First-principles data

r²SCAN molecular dynamics predicts that the recoil ejection of HfF2 from the surface of amorphous HfO$_2$ with 6.7 OH per 100 Å², then with 3.3 OH per 100 Å² replaced by F (kick along the outward normal to the group HfF2 as a whole with ligands that it shared with its neighbours, which has 4 Hf-O and 1 F-Hf bonds to the surface and whose Hf lies 1.91 Å below the highest atom, 1.19 nm² cell at 0 K, one trajectory after a recoil of 13.9 eV, the departing fragment being the kicked atoms with any ligands that hung on them, less any that have broken away) (remark: may be off, as the trajectory didn't conserve energy well; a learned potential made the glass) has a perpendicular kinetic energy of the ejecting fragment, t = 14.8 fs of 12.21 eV, a perpendicular kinetic energy of the ejecting fragment, t = 31.3 fs of 9.13 eV, a perpendicular kinetic energy of the ejecting fragment, t = 50.8 fs of 6.06 eV, a perpendicular kinetic energy of the ejecting fragment, t = 74.8 fs of 3.38 eV, a perpendicular kinetic energy of the ejecting fragment, t = 110.8 fs of 1.32 eV and a perpendicular kinetic energy of the ejecting fragment, t = 175.3 fs of 0.49 eV.